DFT results

A surface O atom (bonded to 3 La, and to C of the adsorbate; 0.3 Å below the adsorbate-free surface's top heavy atom) beside intact adsorbed acetylacetone (enol) on hydroxylated hexagonal La2O3(0001) (10.0 OH/nm²) (θ = 0.83 nm⁻²) was studied in r²SCAN+rVV10 (remark: one of several forms of this termination; the surface is metastable, as it has a lower form; at best metastable, as a reacted form is lower; a bond of the surface opens), where its shortest bond length O-La equals 2.48 Å, its longest bond length O-La equals 2.86 Å and its bond length O-C (to the adsorbate) equals 1.40 Å.